DFT results

At the r2SCAN level, substitutional Fe on the In site in InSiTe₃ [P3̄1m] (1 in every 6 substituted) shows a total spin moment per cell of 5 μB and a maximum site-projected spin moment of 3.755 μB. According to vdW-DF-cx, Cl substituting for O (next to 1 Nb) in ZrNbO4F [P2221] (1 in 16) (remark: doubtful) has a total spin moment per cell of 0.184 μB and a maximum site-projected spin moment of 0.068 μB. At the optB88-vdW level, C substituting for N in BN [F-43m] (1 in 27) (remark: doubtful) shows a total spin moment per cell of 0.476 μB and a maximum site-projected spin moment of 0.099 μB. At the PBEsol level, neutral antisite Se on the Al sublattice (site 1 of 2) in Al₂ZnSeTe₃ [P1] (calculated in a cell of 35 atoms) shows a total spin moment per cell of 1 μB and a maximum site-projected spin moment of 0.229 μB. At the SCAN+rVV10 level, substitutional P on the Se site (site 2 of 4) in SnHf₂S₂Se₄ [P3m1] (1 in every 16 substituted) (remark: doubtful: the moment doesn't fit the electron count, so bands are partly filled on this k-mesh) shows a total spin moment per cell of 0.563 μB and a maximum site-projected spin moment of 0.084 μB. At the vdW-DF2 level, Sb substituting for Zn in KZn2BO3Br2 [R32] (1 in 14) shows a total spin moment per cell of 1.004 μB and a maximum site-projected spin moment of 0.279 μB. According to PBEsol, a neutral O interstitial in VGa2O4 [Imma] (28-atom cell) has a total spin moment per cell of 0.001 μB. According to LDA, substitutional Ta on the Ga site (site 2 of 2) in gamma-gallium selenide (1 in every 14 substituted) has a total spin moment per cell of 2 μB and a maximum site-projected spin moment of 1.020 μB.